crystal	symmetry	system	theory	remark	result
HfPbS<sub>3</sub>	Pnma	free carriers (electrons)	HSE06+SOC	-	Seebeck coefficient at 600 K (doping 1e+18 per cm³) -630 μV/K; Seebeck coefficient at 600 K (doping 1e+19 per cm³) -432 μV/K; Seebeck coefficient at 600 K (doping 1e+20 per cm³) -238 μV/K; Seebeck coefficient at 600 K (doping 1e+21 per cm³) -87 μV/K
MgTiNi2Sb2	I-42d	holes	HSE06+SOC	-	Seebeck coefficient at 600 K (doping 1e+18 per cm³) 407 μV/K; Seebeck coefficient at 600 K (doping 1e+19 per cm³) 388 μV/K; Seebeck coefficient at 600 K (doping 1e+20 per cm³) 221 μV/K; Seebeck coefficient at 600 K (doping 1e+21 per cm³) 102 μV/K
barite-type barium beryllium fluoride	-	holes	r²SCAN+SOC	The holes are so heavy that they may hop rather than move in bands, which the calculation assumes	Seebeck coefficient at 600 K (doping 1e+18 per cm³) 904 μV/K; Seebeck coefficient at 600 K (doping 1e+19 per cm³) 705 μV/K; Seebeck coefficient at 600 K (doping 1e+20 per cm³) 507 μV/K; Seebeck coefficient at 600 K (doping 1e+21 per cm³) 309 μV/K
BaCu2P2S6	P-1	electrons	HSE06+SOC	-	Seebeck coefficient at 600 K (doping 1e+18 per cm³) -660 μV/K; Seebeck coefficient at 600 K (doping 1e+19 per cm³) -462 μV/K; Seebeck coefficient at 600 K (doping 1e+20 per cm³) -268 μV/K; Seebeck coefficient at 600 K (doping 1e+21 per cm³) -97 μV/K
SrC<sub>2</sub>O<sub>4</sub>·H<sub>2</sub>O	P-1	holes	HSE06+SOC	The holes are so heavy that they may hop rather than move in bands, which the calculation assumes	Seebeck coefficient at 600 K (doping 1e+18 per cm³) 822 μV/K; Seebeck coefficient at 600 K (doping 1e+19 per cm³) 624 μV/K; Seebeck coefficient at 600 K (doping 1e+20 per cm³) 426 μV/K; Seebeck coefficient at 600 K (doping 1e+21 per cm³) 227 μV/K
CaC<sub>4</sub>O<sub>4</sub> (calcium squarate)	I4<sub>1</sub>/amd	free carriers (electrons)	r²SCAN+SOC	-	Seebeck coefficient at 600 K (doping 1e+18 per cm³) -760 μV/K; Seebeck coefficient at 600 K (doping 1e+19 per cm³) -562 μV/K; Seebeck coefficient at 600 K (doping 1e+20 per cm³) -364 μV/K; Seebeck coefficient at 600 K (doping 1e+21 per cm³) -175 μV/K
InP3O9	Cc	electrons	r²SCAN+SOC	-	Seebeck coefficient at 600 K (doping 1e+18 per cm³) -516 μV/K; Seebeck coefficient at 600 K (doping 1e+19 per cm³) -320 μV/K; Seebeck coefficient at 600 K (doping 1e+20 per cm³) -141 μV/K
Lu<sub>2</sub>O<sub>2</sub>S (lutetium oxysulphide)	P-3m1	free carriers (electrons)	r²SCAN+SOC	-	Seebeck coefficient at 600 K (doping 1e+18 per cm³) -618 μV/K; Seebeck coefficient at 600 K (doping 1e+19 per cm³) -421 μV/K; Seebeck coefficient at 600 K (doping 1e+20 per cm³) -230 μV/K; Seebeck coefficient at 600 K (doping 1e+21 per cm³) -82 μV/K